formula; symmetry; system; functional; remark; result
CsCl₂; C2/m; (010) surface plane, 11.8 Å slab; HLE16; -; ionization energy 6.8 eV
Ti₂Pd₃In; P3̄m1; palladium-site gold (Au_Pd) (next to 1 In, 6 Pd and 7 Ti), site fraction 1/18; PBEsol; -; density of states within about 0.4 eV of the Fermi level 0.934 states/eV per atom
cubic Rb3Bi; Fm-3m; (110) surface, 15.8 Å film; HSE06; -; calculated band gap 0.3 eV
MgSc3Pd2; -; (110) film, about 12 Å thick, with Li for the outermost Mg; r²SCAN; -; density of states within about 0.2 eV of the Fermi level 0.832 states/eV per atom
Sc2NiGa; P4/mmm; -; SevenNet-0 (machine-learned potential); -; volume 17 Å³/atom
Nb₃ReSe₈; Cm; 2D sheet, 2-layer stack; vdW-DF-cx; doubtful; work function 5.5 eV
TaSn₄Se₁₀; P3̄m1; neutral tin monovacancy (V_Sn) (site 2 of 2), cell size N_atoms = 45; optB88-vdW; doubtful: the cells may differ in a second way, such as a distortion that only some of them made, so their differences needn't come from the stated change; density of states within about 0.4 eV of the Fermi level 0.204 states/eV per atom
MgPb3SnS5; Cm; neutral Mg interstitial, 30-atom cell; HSE06; -; largest shift of a host atom 1.845 Å
Ta₅Mo₄Pt; P4/mmm; (101) surface plane, 6.3 Å slab; HISS; doubtful: it includes the strain energy of another functional's geometry; surface energy 3.5 J/m2
NbMoSi2C4; P3m1; In substituting for Mo, 1 in 4; LDA; doubtful: the average over energy may be far from the value at the Fermi level itself, and can even change the other way; density of states within about 0.4 eV of the Fermi level 0.433 states/eV per atom
La₃Cu; P4/mmm; (110) surface plane, 12.8 Å slab; HSE06; doubtful: it includes the strain energy of another functional's geometry; surface energy 0.7 J/m2
Ti₈Al₅Ga; Immm; -; r²SCAN; -; "density 4.343 g/cm³; mean distance to the nearest neighbour 2.565 Å; lattice constant a 5.137 Å; lattice constant b 8.874 Å; lattice constant c 9.855 Å; mean distance from Al to its 12 nearest neighbours 2.777 Å"
MoInO₄; P2₁/c; -; TASK; -; largest spin moment on one atom 1.009 μB
MoRh₂; Pnma; (001) surface plane, 16.4 Å slab; r²SCAN; -; work function 4.3 eV
Mg₅RhCu₄; P4/mmm; neutral magnesium antisite on the copper site (Mg_Cu) (14-fold site), cell size N_atoms = 40; PBEsol; -; density of states within about 0.4 eV of the Fermi level 0.315 states/eV per atom
K3F2Br; Immm; -; PET-MAD-S 1.6 (machine-learned potential); -; lowest optical phonon at the zone centre (negative if imaginary) 52.50 cm⁻¹
MnAu₅Cu₆; Immm; (001) surface plane, 17.8 Å slab; HSE06; -; "density of states within about 0.2 eV of the Fermi level 0.264 states/eV per atom; spin polarisation near the Fermi level -8.01 %; largest spin moment on one atom 4.428 μB"
CsRbPdSe₂; Imm2; (100) surface plane, 15.3 Å slab; r²SCAN; -; ionization energy 2.5 eV
Pd2In3; P-3m1; -; LDA; doubtful; density of states within about 0.4 eV of the Fermi level 0.332 states/eV per atom
BaWO₄; C2/c; tungsten-site cobalt (Co_W), site fraction 1/4; r²SCAN; -; substitution energy 8.8 eV
hexagonal ZnIn2S4; P-3m1; Pb substituting for In (6-fold site), 1 in 12; r²SCAN+D3(BJ); -; largest spin moment on one atom 0.175 μB
CaGe₂P₂; R3̄m; 2D sheet, 1-layer-thick film; LDA; -; ionization energy 4.9 eV
CoCrP₂; P2₁/m; -; HSE06; -; formation energy -0.2 eV/atom
CdHgTe₂; P3m1; -; r²SCAN; -; "lattice constant a 4.638 Å; lattice constant c 15.20 Å"
MgCd₂SSe₂; P3m1; (112̄0) surface plane, 9.7 Å slab; r²SCAN; -; electron affinity 4.7 eV
TiSn₄S₉Se; P1; -; HSE06+D3(BJ); -; "calculated widest gap near the Fermi level 0.885 eV; calculated gap between filled and empty levels 0.885 eV"
Nb₃W₁₃; Amm2; -; r²SCAN; -; density of states within about 0.4 eV of the Fermi level 0.383 states/eV per atom
MgMoF₅; C2/c; magnesium-site sodium (Na_Mg), site fraction 1/4; B3LYP; "not the ground state; doubtful: the k-mesh, or the interpolation on it, may be too coarse"; "calculated widest gap near the Fermi level 1.983 eV; calculated gap between filled and empty levels 0.574 eV"
La2ZnN2; I4/mmm; P substituting for N, 1 in 10; PBEsol; -; density of states within about 0.4 eV of the Fermi level 0.358 states/eV per atom
Rb₂CoS₂; Ibam; rubidium-site cesium (Cs_Rb), site fraction 1/12; r²SCAN; not the ground state; "net spin moment of the cell 18 μB; largest spin moment on one atom 2.436 μB"
PbCd₃S₄; Pm; neutral oxygen in an interstitial position (Oᵢ), cell size N_atoms = 32; DD-r²SCANH; -; "calculated widest gap near the Fermi level 1.250 eV; calculated gap between filled and empty levels 0.511 eV"
TiTaMo₄; Cmmm; neutral titanium monovacancy (V_Ti), pure-element reservoirs, 36-atom supercell; PBEsol; -; formation energy 4.5 eV